First-principles data

r²SCAN gives the Ti-Au compound Ti3Au in I4/mmm (remark: doubtful) a mean Fermi velocity of 1.906 10⁵ m/s.

HSE predicts that the La-Y-Cd compound La2YCd in P4/mmm has a mean Fermi velocity of 2.791 10⁵ m/s, a shear modulus (Hill average) of 23.85 GPa, a Young's modulus (Hill average) of 58.65 GPa, an elastic constant C11 of 67.17 GPa, an elastic constant C12 of 12.79 GPa and an elastic constant C13 of 26.12 GPa.

HSE predicts that the Mg-Ga compound MgGa3 in Pm-3m (remark: doubtful) has a mean Fermi velocity of 13.27 10⁵ m/s.

HSEsol+SOC predicts that AgGa3 in P4/mmm (remark: doubtful) has a mean Fermi velocity of 10.90 10⁵ m/s.